a Si dangling bond (backed by three O) near the interface of nitrided SiO2 on Si0.75Ge0.25(110) strained to Si, 6.1 Å into the amorphous SiO2 from interface 1, total charge 0, reaction: Si• + H2 → Si-H + H | r2SCAN + transition-state theory with a kT/h prefactor (remark: one path at one site in one model; the same calculation in HSE06 missed its lab check) | log10 of the zero-point-corrected forward rate per second (at 125 °C): 8.6 | log10 of the zero-point-corrected forward rate per second (at 400 °C): 10.6
an O vacancy near the interface of amorphous SiO2 on amorphous InGaZnO4 (model 2), 0.5 Å into the amorphous InGaZnO4 from interface 1, total charge +1, reaction: H in the O vacancy → the vacancy + H on a nearby anion | HISS + transition-state theory with a kT/h prefactor (remark: one path at one site in one model; not checked against measurements) | log10 of the zero-point-corrected forward rate per second (at 125 °C): -16.8 | log10 of the zero-point-corrected forward rate per second (at 400 °C): -4.4 | log10 of the zero-point-corrected reverse rate per second (at 125 °C): -5.8 | log10 of the zero-point-corrected reverse rate per second (at 400 °C): 2.1
regular O atom near the interface of amorphous Al2O3 on β-Ga2O3(-201), 1.0 Å into the amorphous Al2O3 from interface 2, total charge +1, reaction: O-H → H on another O, sought towards the channel's middle | HSE06 + transition-state theory with a kT/h prefactor (remark: one path at one site in one model; not checked against measurements) | log10 of the zero-point-corrected forward rate per second (at 125 °C): 4.5 | log10 of the zero-point-corrected forward rate per second (at 400 °C): 8.2 | log10 of the zero-point-corrected reverse rate per second (at 125 °C): 8.2 | log10 of the zero-point-corrected reverse rate per second (at 400 °C): 10.3
N dangling bond (backed by two Si) near the interface of Si₃N₄ on the polar faces of Al₀.₂₅Ga₀.₇₅N, 3.3 Å into the amorphous Si3N4 from interface 2, the N face, (000-1), of Al0.25Ga0.75N against Si3N4, total charge 0, reaction: N• + H2 → N-H + H | RPBE + transition-state theory with a kT/h prefactor (remark: one path at one site in one model; the released atom ends up bonded, not free; more than one step, with one saddle converged; the reactants have a lower arrangement; not checked against measurements) | log10 of the zero-point-corrected forward rate per second (at 125 °C): 10.5 | log10 of the zero-point-corrected forward rate per second (at 400 °C): 11.7
Si dangling bond backed by two O and one Si near the SiO₂/Si(110) interface, 1.4 Å into the amorphous SiO2 from interface 1, total charge 0, reaction: Si-H → H in one of that atom's back bonds | HSE06 + transition-state theory with a kT/h prefactor (remark: one path at one site in one model; the bonds that change differ from those named; a lower spin state wasn't relaxed; this method missed its lab check) | log10 of the zero-point-corrected forward rate per second (at 125 °C): -21.2 | log10 of the zero-point-corrected forward rate per second (at 400 °C): -7.0 | log10 of the zero-point-corrected reverse rate per second (at 125 °C): 1.1 | log10 of the zero-point-corrected reverse rate per second (at 400 °C): 6.2
V_O defect in the interface region of GeO₂ on Ge(001), 0.6 Å into the amorphous GeO2 from interface 1, total charge 0, reaction: Ge-Ge + HF → Ge-F + H-Ge | HSE06 + transition-state theory with a kT/h prefactor (remark: one path at one site in one model; the bonds that change differ from those named; may include a change elsewhere in the stack; not checked against measurements) | log10 of the zero-point-corrected forward rate per second (at 125 °C): 0.8 | log10 of the zero-point-corrected forward rate per second (at 400 °C): 6.0
unsaturated As bond with As, Ga and In back-bonds, one each, near the interface of Al₂O₃ on As-terminated In₀.₅Ga₀.₅As(001), 1.3 Å into the In0.5Ga0.5As from interface 1, the upper As-terminated (001) face of In0.5Ga0.5As against Al2O3, total charge 0, reaction: As-H + H2O → As-OH + H2 | HSE06 + transition-state theory with a kT/h prefactor (remark: one path at one site in one model; an end point may not be fully relaxed; more than one step, with one saddle converged; not checked against measurements) | log10 of the zero-point-corrected forward rate per second (at 125 °C): -6.9 | log10 of the zero-point-corrected forward rate per second (at 400 °C): 1.4 | log10 of the zero-point-corrected reverse rate per second (at 125 °C): -1.7 | log10 of the zero-point-corrected reverse rate per second (at 400 °C): 4.5
Ga dangling bond with two As and one O back-bond near the Al₂O₃/Ga-terminated GaAs(001) interface, 0.5 Å into the GaAs from interface 2, the lower cation-terminated (001) face of GaAs against Al2O3, total charge +1, reaction: Ga-H + H on an anion → bare Ga + H2 | HISS + transition-state theory with a kT/h prefactor (remark: one path at one site in one model; not checked against measurements) | log10 of the zero-point-corrected forward rate per second (at 125 °C): 1.6 | log10 of the zero-point-corrected forward rate per second (at 400 °C): 6.4 | log10 of the zero-point-corrected reverse rate per second (at 125 °C): 9.8 | log10 of the zero-point-corrected reverse rate per second (at 400 °C): 11.3
an O vacancy near the interface of Si4O5N2 on Si(001), 0.8 Å into the amorphous Si4O5N2 from interface 1, total charge 0, reaction: among the atoms of Si-Si + H2, a step that breaks H-H and forms Si-H and Si-H | HISS + transition-state theory with a kT/h prefactor (remark: one path at one site in one model; a more direct path may be much lower; not checked against measurements) | log10 of the zero-point-corrected forward rate per second (at 125 °C): 4.1 | log10 of the zero-point-corrected forward rate per second (at 400 °C): 8.0 | log10 of the zero-point-corrected reverse rate per second (at 125 °C): -26.8 | log10 of the zero-point-corrected reverse rate per second (at 400 °C): -10.4
regular hafnium-oxygen bond near the interface of amorphous HfO₂ on amorphous In₂O₃, 2.0 Å into the amorphous HfO2 from interface 1, total charge 0, reaction: Hf-O + H2 → Hf-H + H-O | r2SCAN + transition-state theory with a kT/h prefactor (remark: one path at one site in one model; may include a change elsewhere in the stack; not checked against measurements) | log10 of the zero-point-corrected forward rate per second (at 125 °C): 3.2 | log10 of the zero-point-corrected forward rate per second (at 400 °C): 7.4 | log10 of the zero-point-corrected reverse rate per second (at 125 °C): 7.9 | log10 of the zero-point-corrected reverse rate per second (at 400 °C): 10.2
near-interface oxygen vacancy in a-La₂O₃/a-SiO₂, 0.5 Å into the amorphous La2O3 from interface 1, total charge +1, reaction: H in the O vacancy → the vacancy + H on a nearby anion | HSE06 + transition-state theory with a kT/h prefactor (remark: one path at one site in one model; may include a change elsewhere in the stack; not checked against measurements) | log10 of the zero-point-corrected forward rate per second (at 125 °C): -1.9 | log10 of the zero-point-corrected forward rate per second (at 400 °C): 4.4 | log10 of the zero-point-corrected reverse rate per second (at 125 °C): 3.5 | log10 of the zero-point-corrected reverse rate per second (at 400 °C): 7.6
an O vacancy near the interface of amorphous HfO2 on amorphous Al2O3, 1.9 Å into the amorphous HfO2 from interface 1, total charge +2, reaction: H in the O vacancy + H on a nearby anion → the vacancy + H2 | HISS + transition-state theory with a kT/h prefactor (remark: one path at one site in one model; the reactants have a lower arrangement; not checked against measurements) | log10 of the zero-point-corrected forward rate per second (at 125 °C): 3.9 | log10 of the zero-point-corrected forward rate per second (at 400 °C): 7.8